* KNaMg2Sn4O10F2 (space group C2/m): SevenNet-l3i5 (machine-learned potential) cell volume per atom 16.5 A^3/atom
* HfAuAl (space group F-43m): DFT (LDA) cell volume per atom 19.6 A^3/atom
* SnSi7 (space group I-42m): DFT-PBEsol cell volume per atom 21.5 A^3/atom
* FeAuF6 (space group R-3), +1.6% isotropic strain within the (10-10) plane: r2SCAN+rVV10 cell volume per atom 13.1 A^3/atom
* LaScP2 (space group P4/mmm): PET-MAD-S 1.6 (machine-learned potential) cell volume per atom 23.9 A^3/atom
* double perovskite Ba2ScNbO6, P = 4 GPa: DFT-r2SCAN cell volume per atom 13.7 A^3/atom
* titanium orthosilicate (space group Cmmm), P = 10 GPa: PET-OMAD-S (machine-learned potential) cell volume per atom 8.8 A^3/atom
* Ga7P2N4Sb (space group R3m): MACE-MPA-0 (machine-learned potential) cell volume per atom 16.7 A^3/atom